Computed values

## Au9In2Sn [P-3m1]
PET-OMat-S (machine-learned potential) results
average volume per atom: 19.2 Å^3/atom

## Cu3ZnO4 [Pmm2]
DFT (PBEsol) results
average volume per atom: 10.7 Å^3/atom